[r2SCAN+rVV10] Li3Pd4Sb (space group Im-3m): shear modulus = 25 GPa, Young's modulus = 70 GPa
[r²SCAN] TcIr4 (space group I4/m), (121) surface: work function = 5.4 eV
[r2SCAN+U] V4MgCu3O14 (space group P1, no. 1): free path beyond which half of the heat is carried at 300 K by the Boltzmann equation in r2SCAN+U = 2.9 nm, share of the heat-carrying phonons' scattering that is by four-phonon collisions at 300 K by the Boltzmann equation in r2SCAN+U = 34.7 %
[r²SCAN] CuAu-ordered Ga0.5Al0.5As (space group P-4m2, no. 115), temperature: 300: lattice thermal conductivity in r2SCAN at 300 K in the best direction = 45.19 W/(m K), mean lattice thermal conductivity with one isotope of each element at 300 K by the Boltzmann equation in r2SCAN = 43.88 W/(m K), share of the heat-carrying phonons' scattering that is by four-phonon collisions at 300 K by the Boltzmann equation in r2SCAN = 10.0 %, free path beyond which half of the heat is carried at 300 K by the Boltzmann equation in r2SCAN = 241.8 nm, lattice thermal conductivity along a at 300 K by the Boltzmann equation in r2SCAN = 45.19 W/(m K), lattice thermal conductivity along b at 300 K by the Boltzmann equation in r2SCAN = 45.19 W/(m K) [lab value: Ga0.5Al0.5As (alloy, F-43m): thermal conductivity 11 W/(m K) (alloy)]
[HSE06] VHfO4 (space group P2/c, no. 13): calculated band gap = 2.8 eV
[r²SCAN] GaPtTi2 (space group P4/mmm, no. 123), (100) surface: surface energy = 1.7 J/m²
[HSE06+D3] InSbTe2 (space group R3m, no. 160) (remark: without scattering by electrons): lattice thermal conductivity along a at 300 K by the Boltzmann equation in HSE06 = 0.94 W/(m K), lattice thermal conductivity along b at 300 K by the Boltzmann equation in HSE06 = 0.94 W/(m K), lattice thermal conductivity along c at 300 K by the Boltzmann equation in HSE06 = 0.98 W/(m K), lattice thermal conductivity in its best direction at 300 K by the Boltzmann equation in HSE06 = 0.98 W/(m K), mean lattice thermal conductivity with one isotope of each element at 300 K by the Boltzmann equation in HSE06 = 0.96 W/(m K)
[r²SCAN] SrTiB2O6 (space group R-3, no. 148): lattice thermal conductivity along a at 300 K by the Boltzmann equation in r2SCAN = 6.58 W/(m K), lattice thermal conductivity along b at 300 K by the Boltzmann equation in r2SCAN = 6.58 W/(m K), lattice thermal conductivity along c at 300 K by the Boltzmann equation in r2SCAN = 3.41 W/(m K), free path beyond which half of the heat is carried at 300 K by the Boltzmann equation in r2SCAN = 19.9 nm, mean lattice thermal conductivity with one isotope of each element at 300 K by the Boltzmann equation in r2SCAN = 5.58 W/(m K), share of the heat-carrying phonons' scattering that is by four-phonon collisions at 300 K by the Boltzmann equation in r2SCAN = 7.3 %